Computed values

Q: What does r2SCAN meta-GGA give for KHC3O2 (P21/c)?
A: The electron effective mass for density of states calculations is 13 m0, the CB effective density of states at 300 K is 1.1e+21 cm^-3, the ΔE to next CB is 0.00 eV, the hole eff. mass is 30 m0, the DOS effective mass m*_DOS (holes) is 22 m0 and the effective density of states in the valence band at 300 K is 2.6e+21 cm^-3.